{"formula": "rhombohedral SrSiO3", "sg": "R-3", "xc": "DFT (PBEsol)", "lowest ω_opt(Γ) (< 0 if imaginary) [cm-1]": 140.3}
{"formula": "cubic AgCu4Au", "sg": "F-43m", "case": "at the lattice parameters of AuCu4In", "xc": "HSE06 hybrid DFT", "lowest ω_opt(Γ) (< 0 if imaginary) [cm-1]": 50.22}
{"formula": "ZrRh2Li", "sg": "P4/mmm", "xc": "DFT (PBEsol)", "lowest ω_opt(Γ) (< 0 if imaginary) [cm-1]": 121.8}
{"formula": "RbCl2F", "sg": "P4/mmm", "case": "+1% uniaxial strain along [100], other dimensions held", "xc": "vdW-DF-C09", "lowest ω_opt(Γ) (< 0 if imaginary) [cm-1]": 60.52}